DFT results

DFT (r2SCAN) predicts that LaO3Sb (space group R3m) has a K_0 of 50 GPa.
r²SCAN+U+rVV10 predicts that CsWCl6 (space group R-3) has a calculated band gap of 1.47 eV.
DFT (r2SCAN) gives Al2AuCu3Zr2 (space group P3m1) an interband ε_2 averaged over 800–2500 nm of 21.
DFT (r2SCAN) predicts that CdCuF6Na (space group P-31c) has a principal EFG component V_zz at the Na site of 0.34 ×10²¹ V/m², a Na-site field-gradient asymmetry parameter of 0.00, an absolute value of the nuclear quadrupole coupling constant of sodium of 0.845 MHz, a highest pure quadrupole resonance frequency of sodium of 0.423 MHz, a principal EFG component V_zz at the Cu site of -0.41 ×10²¹ V/m² and a Cu-site field-gradient asymmetry parameter of 0.00.
DFT (r2SCAN) gives GaSr4Zn3 (space group Pmm2) (remark: metallic, and in good metals electrons carry most of the heat) a K/G of 2.14, a speed of sound (longitudinal) of 3.36 km s⁻¹, a speed of sound (transverse waves) of 1.80 km s⁻¹, a Debye-averaged speed of sound of 2.01 km s⁻¹, a Debye temperature θ_D of 190 K and a glass limit of κ_lat of 0.39 W m⁻¹ K⁻¹.
DFT (r2SCAN) predicts that O14Sr5W3 (space group Cc) has a DOS effective mass m_d* of the conduction band of 2.4 mₑ, an electron effective density of states (Nc) at 300 K of 9.5e+19 cm⁻³, an energy distance from the lowest conduction band to the next of 0.00 eV, a hole effective mass of 4.0 mₑ, a DOS effective mass m*_DOS (holes) of 4.6 mₑ and an effective density of states in the valence band at 300 K of 2.5e+20 cm⁻³.
DFT (r2SCAN) predicts that IrSiZn2 (space group P6_3/mmc) has a number of electrons in occupied 5d states per Ir atom of 8.4, an occupied Ir 5d band centre relative to E_F of -3.70 eV, a number of electrons in occupied 3d states per Zn atom of 10, an occupied Zn 3d band centre relative to E_F of -7.58 eV, a number of electrons in occupied 3p states per Si atom of 3.2 and an occupied Si 3p band centre relative to E_F of -4.47 eV.
r²SCAN+rVV10 predicts that Ta2Te3 (space group C2/m) has a density of states at the Fermi level of 0.32 per eV per atom.